Computed values

orthorhombic Mo2OsB2 [Pnnm] | DFT (r2SCAN) | bulk resistivity times mean free path along the axis where the product is largest: 17.6 ×10⁻¹⁶ Ω m²
orthorhombic CaMg2Au [Cmcm] | DFT (r2SCAN) | bulk resistivity times mean free path along the axis where the product is largest: 24.1 ×10⁻¹⁶ Ω m²
tetragonal Mg4Ag3Al [P4/mmm] | DFT (r2SCAN) | bulk resistivity times mean free path along the axis where the product is largest: 11.9 ×10⁻¹⁶ Ω m²
La3Ir3Ga8 [Immm] | DFT (r2SCAN) | bulk resistivity times mean free path along the axis where the product is largest: 36.5 ×10⁻¹⁶ Ω m²
Ag2Au3Ga [C2/c] | DFT (r2SCAN) | bulk resistivity times mean free path along the axis where the product is largest: 12.7 ×10⁻¹⁶ Ω m²
La5AsTe5 [C2/m] | r2SCAN+rVV10 | bulk resistivity times mean free path along the axis where the product is largest: 40.6 ×10⁻¹⁶ Ω m²
orthorhombic LuZrGe4 [Amm2] | DFT (r2SCAN) | bulk resistivity times mean free path along the axis where the product is largest: 47.3 ×10⁻¹⁶ Ω m²
YAuIn2 [P4/mmm] | DFT (r2SCAN) | bulk resistivity times mean free path along the axis where the product is largest: 13.9 ×10⁻¹⁶ Ω m²
orthorhombic BaCuSb2Te4 [Cmcm] | r2SCAN+rVV10 | bulk resistivity times mean free path along the axis where the product is largest: 477 ×10⁻¹⁶ Ω m²
tetragonal Y5Ru4Rh [P4/mmm] | DFT (r2SCAN) | bulk resistivity times mean free path along the axis where the product is largest: 14.8 ×10⁻¹⁶ Ω m²
V6Ga2Al [P-1] | DFT (r2SCAN) | bulk resistivity times mean free path along the axis where the product is largest: 19.7 ×10⁻¹⁶ Ω m²
tetragonal Sc5Ir4Cu [P4/mmm] | DFT (r2SCAN) | bulk resistivity times mean free path along the axis where the product is largest: 19.8 ×10⁻¹⁶ Ω m²